Simulation summary

Crystal & Space group & Case & Method & Average displacement of first-nearest-neighbor atoms away from the defect site [angstrom] & Largest host-atom relaxation distance [angstrom] \\
\hline
SnNiTe$_{4}$ & P2/m, no. 10 & point defect V$_{\mathrm{Sn}}$[0], 24-atom cell & GGA-PBEsol & -0.067 & 0.242 \\